Calculated properties

With PBE0, we obtain for a defect pair of W replacing In and a Ga vacancy (WIn–VGa) in InGaZnO4 (P2/m, monoclinic) (chemically ordered alloy) (remark: W_In–v_Ga can rearrange into a lower defect; v_Ga can rearrange into a lower defect) a binding energy (positive if they attract) (W_In(+2) + v_Ga(-3) → W_In–v_Ga(-1)) of 2.24 eV.
Calculations on the (010) surface of La2Ti2SiO9 (C2/m) (ending in Ti (out of TiO4) over 4 O (out of TiO4) and O) with r2SCAN meta-GGA yield a filled surface states above valence top of 0.59 eV and a tensile surface stress averaged over directions of -0.4 N/m.
With r2SCAN meta-GGA, we obtain for a (100)-oriented surface of Ba2CePtO6 (Fm-3m, cubic) (outermost layer O, subsurface 2 Ba, from the bulk band edges) an ionization potential of 3.27 eV.
Calculations on a (311)-oriented surface of double perovskite Sr2AlSbO6 (outermost layer a half layer of Sb, subsurface SrO3) with r2SCAN meta-GGA yield a computed gap at face of 2.57 eV.
Calculations on an interstitial H atom (H_i) in Sn5(BF4)F9 (P21/c, monoclinic) (under the most favorable growth conditions for the defect) with r2SCAN+rVV10 with HSE06 band edges yield a formation energy with Fermi level in mid gap of 1.44 eV.
With HSE06 hybrid DFT, we obtain for N on O's site next to interstitial Cu in monoclinic HfO2 (P21/c) (remark: N_O–Cu_i(+5) may not be converged) a net spin moment (charge +5) of 1 μB.
Calculations on a neutral Hg vacancy (VHg) in HgZn2Se3 (Cc, monoclinic) (Hg-rich limit) with r2SCAN+rVV10 yield a defect formation energy of 2.25 eV.
Calculations on MnV2Br6 (C2/m, monoclinic) with r2SCAN+U+rVV10 yield a computed band gap of 2.84 eV.